Simulation summary

When interstitial Ni complexed with substitutional Se in Si (net spin 0 μB at charge +2 and 1 μB at charge +1) is calculated with DD-r²SCAN, the transition level above valence band (+2/+1) is 0.39 eV and the transition level below conduction band (+2/+1) is 0.76 eV.

When a substitutional Ca impurity at the Ga site complexed with a substitutional Be impurity at the Ga site in GaN (in its lowest form at each charge) is calculated with r2SCAN (remark: not checked against measurements), the transition level above valence band (0/-1) is 0.08 eV, the pressure coefficient of the transition level's height above the valence band (0/-1) is -5 meV/GPa and the pressure coefficient of the transition level's depth below the conduction band (0/-1) is 41 meV/GPa.

We ran HSE06 on Bi on Se's site in cristobalite-like GeSe2 (I-42d) (remark: spin-orbit coupling matters here, and is left out; the host's gap may be too narrow; not checked against measurements) and found that its transition level above valence band (+1/0) is 1.08 eV, its transition level below conduction band (+1/0) is 1.37 eV, its transition level above valence band (0/-1) is 1.77 eV and its transition level below conduction band (0/-1) is 0.67 eV.

When interstitial H complexed with a substitutional Ta impurity at the Hf site in monoclinic HfO$_2$ (P2$_1$/c) (net spin 0 μB at charge +2 and 1 μB at charge +1, in a metastable form at charge +1) is calculated with DD-r²SCAN (remark: one charge is never the lowest (negative U); the pair isn't bound at some charges), the transition level above valence band (+2/+1) is 4.76 eV and the transition level below conduction band (+2/+1) is 1.82 eV.